Calculated properties

Within PET-OMat-S (machine-learned potential), LuO3Y [#156] (+1% strain along the [11-20] axis, no transverse cell relaxation) is found to have an energy relative to the unstrained cell of 0.984 meV/atom and a uniaxial stress, positive in tension of 2.398 GPa.